Q: What does DFT (r2SCAN) give for the (10-17) surface of Ti7Nb2N9 (R-3m)?
A: The surface energy is 2.32 J/m2.

Q: What does DFT (r2SCAN) give for a (0001) slab of hexagonal Ni1 Zn3 (P63/mmc) (no spin)?
A: The surface energy is 1.18 J/m2.

Task: estimate the DFT (r2SCAN) result for a (110) slab of triclinic Ag1 Al7 Bi1 Cu15 Ga8 Te32 (P1).
Answer: surface energy 0.33 J/m2

Task: estimate the DFT (r2SCAN) result for the (100) surface of SiSe2 (I-42d).
Answer: surface energy 0.08 J/m2

Q: What does r²SCAN+rVV10 give for the (001) surface of SnGe4 (I41/a)?
A: The surface energy is 1.16 J/m2.

Q: What does DFT (r2SCAN) give for the (01-15) surface of ferroelectric LiTaO3 (R3c)?
A: The surface energy is 1.37 J/m2.

Task: estimate the r²SCAN+rVV10 result for the (001) surface of SbTe5 (P2/m).
Answer: surface energy 0.36 J/m2

Q: What does r²SCAN+rVV10 give for a (0001) slab of rhombohedral Na1 Te4 Y2 (R-3m)?
A: The surface energy is 0.17 J/m2.

Q: What does DFT (r2SCAN) give for a (112) slab of tetragonal Ga2 Zn1 Zr1 (P42/mmc)?
A: The surface energy is 1.33 J/m2.

Task: estimate the DFT (r2SCAN) result for a (100) slab of monoclinic Ca6 Hf1 O32 Sc15 Th2 (Pm).
Answer: surface energy 1.03 J/m2

Q: What does r²SCAN+rVV10 give for a (111) slab of orthorhombic Ga2 In1 Os1 (Pmn21) (remark: may be polar)?
A: The surface energy is 1.51 J/m2.

Q: What does DFT (r2SCAN) give for the (01-15) surface of Zr2Fe3Co (R-3m)?
A: The surface energy is 2.35 J/m2.